DFT results

SrAg₄Zn (P6̄m2), under biaxial strain of +3% in the (0001) plane | DFT (r2SCAN) | ε⊥ (normal to the (0001) plane): -2.444 %
C14H14N4O6 (P-1), +3% uniaxial strain along [100] | HISS | computed direct band gap: 4.347 eV
brookite (TiO₂), under biaxial strain of -0.75% in the (001) plane | DFT (r2SCAN) | computed bandgap: 2.69 eV; vs measured: unstrained TiO2 (brookite, Pbca): band gap = 3.0 eV
La₂ScInO₆ (C2/m) | DFT (LDA) (remark: doubtful) | hole eff. mass (directional harmonic avg.): 1.332 m0
CrRuP (Pnma), under biaxial strain of +0.8% in the (001) plane | HLE16 | total magnetic moment per atom: 0.00 μB/atom
Pb5ZnSe6 (C2/m) | DFT (r2SCAN) | CBM effective mass: 0.24 m0
Sn₃InO (Cmcm) | MACE-MPA-0 (machine-learned potential) | V/N: 23.7 Å³/atom
SrCaF₄ (P4/mmm), under biaxial strain of -3% in the (001) plane | DFT (r2SCAN) | hole eff. mass (directional harmonic avg.): 2.203 m0 | strain energy Es: 13.91 meV/atom | direction-averaged in-plane stress σip (positive for tension): -5.199 GPa
K₂SiAsP (Ima2), ε_[001] = -1.6%, uniaxial | hybrid DFT (HSE06) | V/N: 28.3 Å³/atom
Cd₆S₅Te (R3), under uniaxial strain of +1% in the [11̄00] direction, other dimensions fixed | GW (G0W0@r2SCAN) | computed bandgap: 1.85 eV
ilmenite-type MgSiO₃ | TASK | computed direct band gap: 8.984 eV; vs measured: MgSiO3 (enstatite, Pbca): band gap = 8.8 eV (300 K, normal-incidence specular reflectance)
Ni₂AsI (R3m), external pressure of 0.5 GPa | r2SCAN+rVV10 | (V − V0)/V0: -1.268 %